Calculated properties

Hf4ZrN4 in I4/m, element: H by r²SCAN → mean binding energy of H in the voids 0.43 eV, swelling on filling with H -0.3 %, H atoms taken up per formula unit 1